Simulation summary

crystal	space group	functional	result
CsLi2ErI6 (cesium lithium erbium iodide)	R-3, #148	r²SCAN+rVV10 shifted to the HSE06 gap	ordinary-ray index of refraction at a wavelength of 589 nm 1.91; c-axis refractive index at 589 nm 1.89
cubic double perovskite Ba2BiSbO6	-	r²SCAN	elastic constant C11 260 GPa; elastic constant C12 71.7 GPa; elastic constant C44 51.1 GPa
SbH3C2O4F6	Cc, #9	r²SCAN+rVV10	Sb 5s orbital occupancy per atom 0.6; barycentre of the filled part of the Sb 5s band referenced to the valence band edge E_v -8.40 eV; Sb 5p orbital occupancy per atom 0.8; barycentre of the filled part of the Sb 5p band referenced to the valence band edge E_v -5.18 eV; H 1s orbital occupancy per atom 0.4; barycentre of the filled part of the H 1s band referenced to the valence band edge E_v -8.70 eV
YZrTi	Pmmn	r²SCAN	net magnetization 0.00 Bohr magnetons per atom
Dion–Jacobson RbNdTa2O7	P4/mmm, #123	r²SCAN	electric field gradient V_zz at Rb 1.99 ×10²¹ V/m²; EFG asymmetry (Rb) 0.00; magnitude of e²qQ/h at the Rb site 6.41 MHz; highest Rb NQR frequency 3.20 MHz; electric field gradient V_zz at Ta -13.6 ×10²¹ V/m²; EFG asymmetry (Ta) 0.00
LuScO3 (lutetium scandium oxide)	P63cm, #185	r²SCAN	splitting of the top two valence bands 0.03 eV
intermetallic Mn2ZrAl	Fm-3m, #225	r²SCAN	net magnetization 1.42 Bohr magnetons per atom
BaTmFe4O7 (barium thulium iron oxide)	P21, #4	r²SCAN+U	μ_net without 4f moments 1 μB per formula unit; μ₀M (excl. 4f moments) 0.066 T
Mn3Fe2Cr(PO4)6	P1, #1	HSE	theoretical minimum vertical gap between the valence and conduction bands 2.00 eV
intermetallic La2Sn5	Cmmm, #65	r²SCAN	shear modulus 32.2 GPa; tensile modulus 80.8 GPa; negative ratio of transverse to axial strain 0.26; density ρ 7.25 g/cm^3; bulk modulus 54.2 GPa; universal elastic anisotropy index 0.60
intermetallic Mn2Pd5Au5	C2/m, #12	r²SCAN	fractional change in magnetic moment per fractional change in volume 0.14; bulk modulus 158 GPa
ScGaS3 (scandium gallium sulfide)	Pnma, #62	r²SCAN	m_e* 1.80 mₑ
Ca2Mg3Ni2	C2/m	r²SCAN	elastic constant C44 37.4 GPa; elastic constant C55 22.8 GPa; elastic constant C66 27.6 GPa; elastic constant C15 1.6 GPa; elastic constant C25 5.3 GPa; elastic constant C35 1.5 GPa
KCaAcCl6 (potassium calcium actinium chloride)	P-31c, #163	r²SCAN+rVV10	average K Bader charge 0.88 e; average Ca Bader charge 1.60 e; average Ac Bader charge 2.27 e; average Cl Bader charge -0.79 e
intermetallic TaPd5Ag2	I4/mmm, #139	r²SCAN	density of states at the Fermi energy including spin-orbit interaction 0.34 per eV per atom
NaBa3MoO6	C2/c	r²SCAN+U	mean Bader basin volume V_Bader of Na 8.5 Å3; mean Bader basin volume V_Bader of Ba 23.9 Å3; mean Bader basin volume V_Bader of Mo 9.3 Å3; mean Bader basin volume V_Bader of O 15.1 Å3
RbSnP2S7	C2	r²SCAN+rVV10	absolute local spin moment on Sn including SOC 0.16 μ_B
intermetallic HfCoPdGa	F-43m, #216	r²SCAN	closest Co–Ga contact distance 2.70 angstrom; closest Hf–Co contact distance 2.70 angstrom; closest Hf–Pd contact distance 2.70 angstrom
Ti4GaN2 (titanium gallium nitride)	Cmcm, #63	r²SCAN	unscreened plasma energy of the conduction electrons 3.07 eV; minimum Drude plasma frequency over polarization directions 2.00 eV; lowest plasmon frequency 16.03 eV; solar absorptance of an opaque sample 45 %; light transmittance τ_v of a 10 nm layer 27 %; hyperbolic window width 0.00 eV
Ba3CoO4 (barium cobalt oxide)	C2/c, #15	r²SCAN+U	density ρ 5.96 g/cm^3
K2LiMnCl5 (potassium lithium manganese chloride)	Cmc21, #36	r²SCAN+U+rVV10	c-axis hole mass m_h,c 4.4 mₑ; hole eff. mass (b direction) 20 mₑ; hole effective mass along the a axis 20 mₑ
Hf15SiO32	P1	HSE	theoretical E_g (with SOC) 5.80 eV
intermetallic Ba2Pt2Cu	Immm, #71	r²SCAN	elastic constant C44 17.6 GPa; elastic constant C55 14.9 GPa; elastic constant C66 34.8 GPa
vacancy-ordered double perovskite Cs2TeBr6	-	r²SCAN+rVV10	conduction-band density-of-states effective mass 1.1 mₑ; conduction band effective density of states N_c at 300 K 2.8e+19 cm⁻³; splitting between the lowest and second-lowest conduction bands 1.06 eV; m_h* 1.8 mₑ; m_h* (DOS) 7.0 mₑ; VB effective density of states at 300 K 4.6e+20 cm⁻³
DyZn5Al3	I4/mmm	r²SCAN	unscreened plasma energy of the conduction electrons 3.41 eV; minimum Drude plasma frequency over polarization directions 3.16 eV; lowest plasmon frequency 14.02 eV; quasi-static Q_LSPR (−ε_1/ε_2) at 633 nm 0.36; solar absorptance of an opaque sample 30 %; light transmittance τ_v of a 10 nm layer 12 %
intermetallic PdCuAg2	F-43m, #216	r²SCAN	closest Cu–Ag contact distance 2.71 angstrom; closest Pd–Ag contact distance 2.71 angstrom; closest Pd–Cu contact distance 2.71 angstrom
Rb3AuI2 (rubidium gold iodide)	Immm, #71	HSE	theoretical minimum vertical gap between the valence and conduction bands 3.98 eV; theoretical E_g (with SOC) 3.91 eV; theoretical direct band gap with SOC 3.91 eV
Ca4Bi6O13 (calcium bismuth oxide)	Amm2, #38	r²SCAN + SOC	magnitude of the valence-band spin splitting 0.00 meV; valence-band spin-splitting coefficient α 0.09 eV Å; energy separation of the spin-split conduction bands 22 meV; spin-splitting parameter α of the conduction band 0.86 eV Å
Sr2IO5	C2, #5	r²SCAN	cell volume per atom 18.4 Å³/atom
CsGdMnS3 (cesium gadolinium manganese sulfide)	Cmcm, #63	r²SCAN+rVV10	Cs 5p orbital occupancy per atom 6.0; barycentre of the filled part of the Cs 5p band referenced to the valence band edge E_v -7.95 eV; Gd 5d orbital occupancy per atom 1.9; Gd 4f orbital occupancy per atom 7.1; barycentre of the filled part of the Gd 4f band referenced to the valence band edge E_v -4.30 eV; Mn 3d orbital occupancy per atom 5.4
Sr2Cu4BiAs3 (strontium copper bismuth arsenide)	P-4m2, #115	r²SCAN	elastic constant C11 111 GPa; elastic constant C12 61.3 GPa; elastic constant C13 55.2 GPa; elastic constant C33 119 GPa; elastic constant C44 21.6 GPa; elastic constant C66 34.1 GPa
K4TlMn3Br12	Im-3m	r²SCAN+U+rVV10	barycentre of the filled part of the Mn 3d band referenced to the valence band edge E_v -3.77 eV; Br 4p orbital occupancy per atom 5.6; barycentre of the filled part of the Br 4p band referenced to the valence band edge E_v -2.32 eV